Computed values

1. rhombohedral Zr₅Al₂Si₃ (R3̄m): DFT-PBEsol density of states N(E) averaged over approximately E_F ± 0.2 eV 0.597 states/eV per atom
2. trigonal TiPtS₃Te (P3m1): r2SCAN+rVV10 density of states N(E) averaged over approximately E_F ± 0.2 eV 0.359 states/eV per atom
3. Ga3PAs2 (P-3m1), on the lattice of In3PAs2: vdW-DF density of states N(E) averaged over approximately E_F ± 0.2 eV 0.762 states/eV per atom
4. monoclinic TaCo₂ (C2/m): optB86b-vdW density of states N(E) averaged over approximately E_F ± 0.2 eV 0.854 states/eV per atom, DOS spin polarization near E_F -10.47 %, largest atomic spin magnetic moment 0.182 μB
5. tetragonal V₂MoAl (P4₂/mmc), under uniaxial strain of -1% in the [110] direction: rSCAN density of states N(E) averaged over approximately E_F ± 0.2 eV 1.341 states/eV per atom
6. Fe5Pb (P-3m1), on the lattice of Fe5Ge: AM05 density of states N(E) averaged over approximately E_F ± 0.2 eV 0.781 states/eV per atom, DOS spin polarization near E_F -18.92 %, largest atomic spin magnetic moment 2.402 μB
7. cubic KBaTa₂O₆ (Fm3̄m): DFT (LDA) density of states N(E) averaged over approximately E_F ± 0.2 eV 0.157 states/eV per atom
8. tetragonal Rb₂In₂PbSn (P4mm): PBEsol+D3 (remark: doubtful) density of states N(E) averaged over approximately E_F ± 0.2 eV 0.223 states/eV per atom